Simulation summary

compound; symmetry; functional; photon energy at which the direct absorption coefficient reaches 1 μm⁻¹ [eV]; calculated onset energy in excess of the band gap Eg [eV]; photon energy at which the direct absorption coefficient reaches 10 μm⁻¹ [eV]; linear absorption coefficient (direct transitions, 589 nm) [per μm]; ideal solar cell efficiency for a 0.5 μm thick absorber with direct absorption only [%]
84R-CSi; R3m; r2SCAN shifted to the HSE06 gap; 4.64; 1.77; 5.38; 0.00; 0.0